Calculated properties

We ran r2SCAN+SOC on ZrNb3CN3(11-20) surface (space group P3m1) (t_film = 4.6 Å) (remark: doubtful: it includes the strain energy of another functional's geometry) and found that its surface energy is 2.75 J/m².

We ran PBEsol on BaAu2InSn(110) surface (space group P4/nmm) (t_film = 4.9 Å) and found that its work function is 3.50 eV.